Computed values

compound	case	theory	remark	shortest hydrogen bond (O-H···O, from the surface's H to the acceptor) [Å]	largest change in C-O bond length on adsorption [Å]
CO2 adsorbed on OH-terminated amorphous SiO2 (4.1 OH nm⁻²)	coverage 0.69 × 10¹⁴ cm⁻², molecular state	r2SCAN+rVV10	one small patch, and a learned potential made the glass; the surface is metastable, as it has a lower form; at best metastable, as a reacted form is lower in r2SCAN+rVV10	1.94	0.004